First-principles data

formula & functional & remark & net moment [μB/atom] \\
\hline
delafossite SmCuO$_{2}$ & r2SCAN & 4f moments left out & 0.00 \\